MgSc2Al9 (P4/mmm, #123), hafnium-for-scandium substitution (Hf_Sc), 1/8 substitution; DFT-PBEsol; ΔE_sub 0.29 eV